DFT results

* HfSe3 in Cmcm, -1% biaxial strain in the (010) plane: r2SCAN+D3(BJ) strain energy per atom 2.074 meV atom⁻¹, mean biaxial stress (tension positive) -1.405 GPa
* PdTeI2 in P21/m, +0.75% shear strain between [100] and [010]: LDA strain energy per atom 0.102 meV atom⁻¹, shear stress component 0.152 GPa
* Pt3CuGe6 in R-3m, +2% uniaxial strain along [0001]: MACE-MPA-0 (machine-learned potential) strain energy per atom 2.823 meV atom⁻¹, axial stress under uniaxial loading (tensile positive) 2.489 GPa
* ordered K$_{0.5}$Rb$_{2.5}$AgBr$_2$ in C2/m, No. 12, -1.5% uniaxial strain parallel to [100]: GGA-PBEsol strain energy per atom 0.297 meV atom⁻¹, axial stress under uniaxial loading (tensile positive) -0.153 GPa
* NaHSe in P2$_1$/m, No. 11, +0.75% shear, axes [001] and [010]: PET-OMAD-S (machine-learned potential) strain energy per atom 0.025 meV atom⁻¹, shear stress component 0.015 GPa
* HfSiO$_4$ in F$\bar{4}$3m, No. 216, +2.4% uniaxial strain parallel to [110]: GGA-PBEsol strain energy per atom 2.634 meV atom⁻¹, axial stress under uniaxial loading (tensile positive) 1.567 GPa
* CaGaAsO in P6$_3$mc, No. 186, +1.5% shear, axes [0001] and [1$\bar{1}$00]: SevenNet-l3i5 (machine-learned potential) strain energy per atom 0.305 meV atom⁻¹, shear stress component 0.339 GPa
* CaWO$_4$ in I4$_1$/a, No. 88, +3% equibiaxial strain in (100), other strain components zero: PET-OMat-S (machine-learned potential) strain energy per atom 11.30 meV atom⁻¹, mean biaxial stress (tension positive) 4.167 GPa
* ordered Ga$_{0.625}$Al$_{0.375}$Se$_{0.625}$S$_{0.375}$ in P3m1, No. 156, +0.75% uniaxial strain parallel to [1$\bar{1}$00]: SevenNet-l3i5+D3(BJ) (machine-learned potential) strain energy per atom 0.308 meV atom⁻¹, axial stress under uniaxial loading (tensile positive) 0.558 GPa
* YHf$_2$Al$_4$ in I4/mmm, No. 139, under biaxial strain of +0.8% in the (001) plane: BEEF-vdW strain energy per atom 1.560 meV atom⁻¹, mean biaxial stress (tension positive) 1.561 GPa
* In4N3P in Cm, +2.4% biaxial strain in the (001) plane: r²SCAN strain energy per atom 10.84 meV atom⁻¹, mean biaxial stress (tension positive) 4.177 GPa
* YbCo2Ga2 in I4/mmm, -3% biaxial strain in the (001) plane, other dimensions held: MACE-MPA-0 (machine-learned potential) strain energy per atom 18.68 meV atom⁻¹, mean biaxial stress (tension positive) -6.473 GPa